* InAl$_{3}$P$_{4}$ (space group P-43m), Be dopant on an In site (BeIn), ordered alloy: DD-RSH-CAM + a hydrogenic model with r²SCAN's band mass (remark: this method missed its lab check) transition level above valence band (0/-1) 0.14 eV, transition level below conduction band (0/-1) 2.41 eV
* adsorbate-free Cu(100) surface, ordered monolayer of the amine C6H7N (R-NH2 → RNH2*, R = phenyl): optB88-vdW on rev-vdW-DF2 geometries (remark: this kind of calculation missed its lab check; at one density or more, not every molecule is bonded to the surface) packing density with the lowest energy per molecule (out of 3.94, 4.51 and 5.26) 3.94 molecules/nm²
* monoclinic HfO$_{2}$ (space group P2$_{1}$/c), Si–Sn complex (SiHf–SnHf), charge -1, spin 1/2, about C1 symmetry, nucleus: Si with 4 O at 1.65 to 1.72 Å, part of the defect, 3.92 Å from the atom with the most spin: r²SCAN on HSE06 geometries (remark: this charge is never the stable one) net spin on the atom (in its Voronoi cell) 0.009 electrons
* AlN, Ge–vacancy complex (GeAl–VN), charge -1, spin 1/2, about Cs symmetry, nucleus: Al with 3 N at 1.94 to 1.98 Å, with the most spin: r²SCAN on HSE06 geometries (remark: this charge is never the stable one; the isotropic part lacks core polarization) isotropic ²⁷Al hyperfine coupling a 79.8 MHz, axial ²⁷Al hyperfine coupling b (A∥ = a + 2b) 8.25 MHz
* freestanding (110)-oriented rutile TiO$_{2}$ (P42/mnm) film 6 cation layers thick, p(2×1), clean surfaces, 2 substitutional Gd at Ti sites with 1 O vacancy per 38 Å² cell, dopants in the surface cation layer: r²SCAN on r²SCAN+rVV10 geometries (remark: the same calculation in r2SCAN+rVV10 missed its lab check; includes a lasting rearrangement of the host) segregation energy from the film's middle (negative if favorable) -0.395 eV per Gd
* bare TiN(100), ordered monolayer of the amine C10H6F17N (R-NH2 → RNH2*, R = 1H,1H,2H,2H-perfluorodecyl): optB88-vdW on rev-vdW-DF2 geometries (remark: this kind of calculation missed its lab check) packing density with the lowest energy per molecule (out of 2.8, 3.2 and 3.74) 3.20 molecules/nm²
* SiH$_{4}$(ads) → SiH$_{3}$(ads) + H(ads) on Si-terminated CoSi$_{2}$(111), iPr-dad-precovered at 0.7 nm⁻², 1.49 nm² cell, iPr-dad: 1,4-diisopropyl-1,4-diazabutadiene: optB88-vdW//rev-vdW-DF2 (remark: not checked against measurements) reaction energy (each species adsorbed separately) -0.86 eV
* amorphous In-Zn oxide (In:Zn = 1:5), O atom (bonded to 3 In and 1 Zn; 2.84 Å from the defect) at an O vacancy (charge 0; the missing O was bonded to 2 In and 2 Zn; nearest metals Zn at 1.7 Å, In at 1.9 Å, In at 2.3 Å, Zn at 2.3 Å and Zn at 2.9 Å): LAK on r²SCAN geometries (remark: such values missed their lab check; a learned potential made the glass; it may ionize in a larger cell) quadrupole coupling C_Q of ¹⁷O 2.56 MHz